DFT results

## PaS2I [Pmmn, No. 59]
r2SCAN+rVV10 results
field gradient Vzz (I): 12.4 ×10²¹ V/m²
field gradient's asymmetry (I): 0.29
quadrupole coupling size (I): 206 MHz
highest NQR line (I): 60.9 MHz